DFT results

crystal	symmetry	functional	remark	heat of formation [eV atom⁻¹]
ScHF2	P4/mmm	SevenNet-0 (machine-learned potential)	-	-2.68
CaMgO2	Fd-3m	PBEsol	doubtful: it includes the strain energy of another functional's geometry	-2.84
ordered ZnSe0.5S0.5	P3m1	r2SCAN	-	-0.90
MgCoF4	Cmmm	LAK	doubtful: it includes the strain energy of another functional's geometry	-3.24
In2GaAlS6	R3	LDA	doubtful: it includes the strain energy of another functional's geometry	-0.77
Na2F3	R-3c	PBEsol	-	-2.00
CoAg2	P-3m1	PBE+D2	not the ground state; doubtful: it includes the strain energy of another functional's geometry	0.37
PbSnSTe	P4/mmm	r2SCAN	-	-0.35
ordered In0.6Al0.4P0.2Sb0.8	R3m	PBE	-	-0.15
Ru4Co	P-3m1	PET-OMat-S (machine-learned potential)	-	0.05
Pb3Si3N8	Pm	optB88-vdW	-	-0.06
InGa3Al2Sb6	Cm	PBEsol	doubtful: it includes the strain energy of another functional's geometry	-0.10